First-principles data

Compound	Space group	Case	Functional	Remark	Result
gas-phase reaction Ge(OtBu)4 + H2O → Ge(OH)(OtBu)3 + tBuOH	-	-	ωB97M-V//PBE0-D3(BJ)	not checked against measurements; the barrier from the reactants' complex may be much higher	activation enthalpy at 298 K (one step, from separated reactants) 82.5 kJ/mol; Gibbs energy of activation at 298 K and 1 bar (one step, from separated reactants) 129 kJ/mol; Gibbs energy of activation at 500 K and 1 bar (one step, from separated reactants) 161 kJ/mol; Gibbs energy of activation at 700 K and 1 bar (one step, from separated reactants) 191 kJ/mol
monoclinic Ga2O3	-	C on the O site neighboring Hf on the Ga site, charge -1, at a 6-fold site of Ga and a 4-fold site of O, C1 symmetry, local vibrational mode: the only one, mainly a stretch of Ga-C	RPBE at r2SCAN's lattice	its lab check passed, but had no case like this	harmonic wavenumber 935 cm-1
reaction CoCp(CO)2* → Co(cyclo[CCHCHCHCH])(CO)2* + H* on Al/Co-terminated CoAl(110)	-	-	rev-vdW-DF2	this method missed its lab check; the program warned about an electronic state; it probably has a faster way to split	activation barrier from the adsorbed reactant 0.25 eV
Si-I	-	Sb substitutional neighboring N in an interstitial position, charge +2, Cs symmetry, local vibrational mode: the 2nd highest of 2	r2SCAN meta-GGA	-	share of the mode's kinetic energy (on the defect's N) 0.77; share of the mode's kinetic energy (on a Si 1.75 Å from the defect's N) 0.12; share of the mode's kinetic energy (on a Si 1.79 Å from the defect's N) 0.07; share of the mode's kinetic energy (on a Si 1.70 Å from the defect's N) 0.04; angle of the motion from a ⟨110⟩ direction (for the defect's N) 14 degrees
bare Cu(111)	-	reaction [C5H4N]* + Hf(NEtMe)4 → NEtMe* + [C5H4N]Hf(NEtMe)3* (Hf(NEtMe)4 = tetrakis(ethylmethylamido)hafnium) at a full inhibitor layer of pyridine (bound by pyridine → C5H4N* + ½ H2; 4.7 per nm²), 1.48 nm² cell, gas at 10 Pa	transition-state theory on rev-vdW-DF2//r2SCAN+rVV10	not checked against measurements; a surface atom is drawn up, over an unknown barrier; from a constrained structure, not a true saddle; the final products' energy is unknown; with estimated vibrations	log10 of the net rate per site in s⁻¹, ignoring competing reactions (150 °C) -41.5; log10 of the net rate per site in s⁻¹, ignoring competing reactions (250 °C) -34.4; log10 of the net rate per site in s⁻¹, ignoring competing reactions (350 °C) -29.5
RuAl	Pm-3m	randomly placed interstitial N atoms, 11.8 per 100 lattice sites, atoms at rest, averaged over directions	LDA + Kubo-Greenwood on PBEsol geometries	not checked against measurements	residual resistivity 89.9 μΩ cm; residual resistivity per defect concentration 7.6 μΩ cm per % of sites
gaseous InCpMe2	-	name: (cyclopentadienyl)dimethylindium	ωB97M-V//ωB97X-D3(BJ)	-	In 5p share of the extra electron's orbital in the rearranged anion 45 %; In 5s share of the extra electron's orbital in the rearranged anion 22 %; C 2p share of the extra electron's orbital in the rearranged anion 19 %; H 1s share of the extra electron's orbital in the rearranged anion 4 %; share of the extra electron's orbital in the rearranged anion that lies outside the free atoms' occupied shells 7 %; root-mean-square radius of the extra electron's orbital in the rearranged anion 2.4 Å
Al	Fm-3m	N diffusing interstitially	PBEsol on rescaled r2SCAN geometries	the same calculation in r2SCAN missed its lab check on diffusivities	migration barrier for diffusion in three dimensions (without zero-point energy) 0.93 eV; migration barrier for diffusion in three dimensions (with zero-point energy from r2SCAN) 0.89 eV
gas-phase dissociative ionization e⁻ + S(OH)(OiPr) → S(OH)⁺ + OiPr + 2 e⁻	-	-	PBE0-D3(BJ)//ωB97X-D3(BJ)	not checked against measurements	thermochemical threshold energy at 0 K 12.05 eV
HCOO on Ir(111)	-	1.03 nm² surface supercell	optB88-vdW//rev-vdW-DF2	a forced packing, past saturation	mean formation energy per adsorbate (10.7 per nm², against H2O(g), CH4(g) and H2(g)) 1.79 eV; mean formation energy per adsorbate (11.6 per nm², against H2O(g), CH4(g) and H2(g)) 2.11 eV
non-crystalline Ga-Zn oxide of metal composition Ga:Zn = 1:5	-	Zn atom (neighbours O at 1.93, 1.94 and 2.00 Å; nearest metal Zn at 2.88 Å; 1.99 Å from the defect) at an O vacancy holding one H (charge 0; as H on metal; the missing O was bonded to 1 Ga and 3 Zn; nearest metals Ga at 1.7 Å, Zn at 2.0 Å, Zn at 2.0 Å, Zn at 2.2 Å and Zn at 3.1 Å)	r2SCAN meta-GGA	not checked against measurements; a learned potential made the glass; the isotropic part lacks core polarization; this form is never the stable one in HSE06	isotropic ⁶⁷Zn hyperfine coupling 99.0 MHz; principal ⁶⁷Zn hyperfine value (smallest in size) 89.0 MHz; principal ⁶⁷Zn hyperfine value (middle in size) 93.0 MHz; principal ⁶⁷Zn hyperfine value (largest in size) 115 MHz
amorphous SiO2	-	reaction Si-O + H2 → Si-H + H-O of one molecule with one Si-O bond, at one 1.64 Å bond picked for a low product, with the attacked Si bonded to 4 O, and the leaving O to 2 Si at an angle of 157° to the bond, in the product	r2SCAN+rVV10	a learned potential made the glass	Bader charge of the attacked Si 3.11 e; Bader charge of the leaving O -1.48 e; Bader charge of the molecule's attacking H -0.64 e; Bader charge of the transferred H 0.67 e
Pd adatom on free-standing graphene with a divacancy	-	-	rev-vdW-DF2 on r2SCAN+rVV10 geometries	the same calculation in r2SCAN+rVV10 missed its lab check	binding energy (at its deepest site, against the free atom, positive if bound) 4.25 eV; energy relative to the free atom (at the transition state for passing through) -4.11 eV; energy relative to an adatom on the pristine sheet (at its deepest site) -2.95 eV; energy relative to an adatom on the pristine sheet (at the transition state for passing through) -2.81 eV
otherwise bare RuO2(110) slab with adsorbed methanol	-	molecularly adsorbed at 0.85 per nm²	r2SCAN+rVV10	the slab's magnetism is unchecked; the slab's magnetism is probably much exaggerated	shortest bond from adsorbate O to surface Ru 2.14 Å; shortest hydrogen bond (O-H···O, from the adsorbate's H to the acceptor) 1.78 Å; largest change in O-H bond length on adsorption 0.035 Å; largest change in C-O bond length on adsorption 0.018 Å; largest change in C-H bond length on adsorption -0.008 Å
C dangling bond back-bonded to three Si atoms near the SiO2/4H-SiC(1-100) interface	-	1.4 Å deep in the 4H-SiC, measured from interface 2	HSE06 hybrid DFT	one site in one model; one charge is only metastable; this method failed its lab check	vertical level above valence band of 4H-SiC (charge +1 to 0) 0.23 eV; relaxation energy after the vertical transition (charge +1 to 0) 0.42 eV; mass-weighted displacement ΔQ between the charge states (+1/0) 1.0 amu^½ Å
elementary step CH2CH* + O* → C2H2* + OH* on Ru(0001)	-	-	harmonic transition-state theory on optB88-vdW//rev-vdW-DF2	the same calculation in rev-vdW-DF2 missed its lab check on barriers	log10 of the forward rate constant in s⁻¹ (200 °C, per site at unit coverages) -0.7; log10 of the forward rate constant in s⁻¹ (300 °C, per site at unit coverages) 1.7; log10 of the forward rate constant in s⁻¹ (400 °C, per site at unit coverages) 3.4; log10 of the backward rate constant in s⁻¹ (300 °C, per site at unit coverages) 3.3
the gas-phase dissociative electron attachment e⁻ + BMe(OEt) → B(OEt) + CH3⁻	-	-	CCSD(T)//ωB97X-D3(BJ)	not checked against measurements	thermochemical threshold energy at 0 K 2.23 eV
BN	F-43m	APB on (110), with in-plane displacement from the ideal configuration, biaxial strain ε∥ = +2%	HSE06 on r2SCAN geometries	not checked against measurements	fault energy 5769 mJ/m²
gas-phase reaction GeH3(NHMe) → GeH2 + MeNH2	-	-	PBE0-D3(BJ)	not checked against measurements	reaction enthalpy at 298 K 152.8 kJ/mol; reaction entropy at 298 K and 1 bar 146 J/(mol K)
gas-phase dissociation Cu(acac)(OH2)⁻ (in loosely held pieces) → Cu(OH2) + acac⁻	-	acac: acetylacetonato	ωB97M-V//ωB97X-D3(BJ)	not checked against measurements	dissociation energy at 0 K 1.27 eV
Al(CH3)2Cl + SiH4 → Al(SiH3)(CH3)2 + HCl (silylation, gas phase)	-	-	transition-state theory with Eckart tunneling on ωB97M-V//ωB97X-D3(BJ)	not checked against measurements	log10 of the reaction probability per collision (100 °C, high-pressure limit) -28.4; log10 of the reaction probability per collision (200 °C, high-pressure limit) -23.1; log10 of the reaction probability per collision (300 °C, high-pressure limit) -19.7; log10 of the reaction probability per collision (400 °C, high-pressure limit) -17.2
gas-phase dissociation MoMe(CO) → Mo(CO) + CH3	-	-	CCSD(T)//ωB97X-D3(BJ)	not checked against measurements	bond dissociation energy at 0 K 2.65 eV
[Au(C2H4NO2)(H2O)] in aqueous solution	-	linear, singlet, ligand bound by 1 amine N; ligand, in any protonation state: glycinate	B3LYP-D4/C-PCM with no outer waters	-	highest harmonic wavenumber 3779 cm-1
an N dangling bond (backed by two Si and one Ga) near the interface of Si3N4 on the polar faces of GaN	-	1.1 Å into the amorphous Si3N4 from interface 1, the Ga face, (0001), of GaN against Si3N4, total charge 0, reaction: N-H + H′2 → N-H′ + HH′	r2SCAN + harmonic transition-state theory	one path at one site in one model; only H's modes are counted; no tunnelling; not checked against measurements	kinetic isotope effect on the forward rate, hydrogen over deuterium (at 125 °C) 2.1; kinetic isotope effect on the forward rate, hydrogen over deuterium (at 400 °C) 2.0; kinetic isotope effect on the reverse rate, hydrogen over deuterium (at 125 °C) 2.1; kinetic isotope effect on the reverse rate, hydrogen over deuterium (at 400 °C) 2.0